Crystal  Space group  System  Functional  Remark  Ionization potential [eV]  lab value
ordered Sn₀.₅Si₀.₅O₂(100)  No. 82  7.9 Å film  DFT-PBEsol  -  8.4  -
SnGeBi₂Sb₂Te₈  -  2D sheet  DFT-HSE06  doubtful  5.1  -
H₂Al₂SO₃  -  neutral vacant O site (site 3 of 3) in a sheet, 32-atom cell  vdW-DF-C09  doubtful  3.1  -
wurtzite aluminum nitride(11-20)  No. 186  4.7 Å film  HSE06@PBE  -  6.3  AlN (P63mc): ionisation energy = 9.5 eV (air-exposed epitaxial film, unchanged after sputter and anneal, synchrotron ARUPS)